Calculated properties

[r2SCAN+rVV10 with HSE06 band edges] ZnSe(110) on Bi12SiO20(110): valence offset (film less substrate) = 0.846 eV, conduction offset (film less substrate) = -0.183 eV
[r2SCAN+rVV10 with HSE06 band edges] Fd-3m MgAl2O4(110) on Pnma YScO3(001): valence offset (film less substrate) = -0.827 eV, conduction offset (film less substrate) = 0.140 eV